Ir [Fm-3m], cleavage on the (310) plane, with a stepped cut in a cell of 7.19 × 7.19 Å at 115° by r²SCAN (remark: not checked against measurements) -> relaxed cleavage energy (sum over both faces, most stable structure found in r2SCAN) 6.57 J m⁻²
Gd–Ce co-doped polar o-phase ZrO2 (Pca2_1) with Gd on 6.25% and Ce on 3.12% of cation sites, compensated by vacancies on 1.56% of O sites, stress-free, one quasi-random Zr29Gd2CeO63 cell, uniform polarization reversal with oxygen crossing the cation planes, through Pbcm by HSE06 on r2SCAN+rVV10 geometries (remark: not checked against measurements) -> ferroelectric switching energy barrier 157.3 meV per formula unit
dissociative electron attachment to gas-phase Ir(CO)(NH3) producing Ir(CO)⁻ and NH3 by r2SCAN-D4//ωB97X-D3(BJ) (remark: not checked against measurements; includes a large, rough spin-orbit shift) -> thermochemical threshold Eth(0 K) 0.53 eV
CoCl2(10-14) facet, reaction Co(CH3CN)* + CH3CN(g) → Co(CH3CN)2* at a top Co atom (originally bonded to 5 Cl), 1.49 nm² cell by rev-vdW-DF2//r2SCAN+rVV10 (remark: not checked against measurements) -> ΔE of ligand uptake -0.60 eV
a Si dangling bond (backed by two C and one N) near the interface of nitrided SiO2 on 4H-SiC(11-20), 0.6 Å into the 4H-SiC from interface 1, total charge 0, reaction: Si-H + HF → Si-F + H2 by RPBE (remark: one path at one site in one model; the products have a lower arrangement; not checked against measurements) -> product-state energy referenced to the isolated neutral passivated defect and gaseous HF 0.14 eV
zinc-blende CdS [F-43m], H on S's site, in the growth that favours it most, with chemical potentials relative to the elements of -0.71 eV for H and -1.61 eV for S by r2SCAN with HSE06 band edges + a hydrogenic model with r2SCAN's band mass (remark: not checked against measurements) -> formation energy E_f of the defect with charge 0 for a Fermi level at the top of the valence band 2.45 eV
SiH4 on unterminated Ge(111)-(2×2) adatom/rest-atom surface, coverage 0.60 per nm², intact by ωB97M-V//r2SCAN+rVV10 (remark: the same calculation in r2SCAN+rVV10 missed its lab check) -> adsorption energy E_ads (negative = exothermic) -0.33 eV
MgZn2-type Cu2Cd by GGA-PBEsol (remark: not checked against measurements) -> ballistic conductance per unit area across the (0001) plane 0.717 ×10¹⁵ S/m², ballistic conductance per unit area across the (10-10) plane 0.817 ×10¹⁵ S/m², ballistic conductance per unit area across the (11-20) plane 0.845 ×10¹⁵ S/m², ballistic conductance per unit area across the (10-11) plane 0.805 ×10¹⁵ S/m², average Sharvin conductance per unit area over all plane orientations 0.805 ×10¹⁵ S/m²
β-Si3N4(0001) surface with 6.0 NH2 and 6.0 NH groups per nm², Cl atom (bonded to Ta) of intact adsorbed TaCl5, coverage 0.67 per nm² by r2SCAN ΔSCF on r2SCAN+rVV10 geometries (remark: not checked against measurements; a bond of the surface opens) -> Cl 2p3/2 core-level shift relative to Cl bonded to Ta in gas-phase TaCl5 (heavy-atom neighbor at 2.27 Å) -4.81 eV, initial-state part of the Cl 2p3/2 shift (relative to Cl bonded to Ta in gaseous TaCl5, 2.27 Å from its heavy neighbour) -3.76 eV, final-state (screening) part of the Cl 2p3/2 shift (relative to Cl bonded to Ta in gaseous TaCl5, 2.27 Å from its heavy neighbour) -1.05 eV
non-crystalline InGaZnO4, O atom (bonded to 2 In and 1 Zn; 3.39 Å from the defect) at an O vacancy holding one H (charge -1; as H on metal; the missing O was bonded to 3 In; nearest metals In at 1.9 Å, In at 2.0 Å, In at 2.2 Å, Zn at 3.0 Å and In at 3.1 Å) by HSE06 on r2SCAN geometries (remark: such values missed their lab check; a learned potential made the glass; it may ionize in a larger cell; metals trap two of the electrons, and in HSE06 such forms are almost never as stable as charge +1) -> ¹⁷O quadrupole coupling C_Q (eQV_zz/h) 3.67 MHz
pristine Mo(110), reaction MoOF4 → MoOF3* + F* at a full inhibitor layer of aniline (bound by aniline → C6H6N* + ½ H2; 2.6 per nm²), less one molecule per cell,, 1.54 nm² cell, gas at 10 Pa by transition-state theory on optB88-vdW//r2SCAN+rVV10 (remark: not checked against measurements; from a constrained structure, not a true saddle; with estimated vibrations) -> log10 of the forward turnover frequency in s⁻¹ at 400 °C, neglecting the reverse reaction 4.2
the gas-phase dissociative ionization e⁻ + NbO → Nb⁺ + O + 2 e⁻ by ωB97M-V//ωB97X-D3(BJ) (remark: not checked against measurements; unsure, as CCSD(T) disagrees; an atom's spin-orbit lowering may be too small) -> thermochemical threshold Eth(0 K) 13.96 eV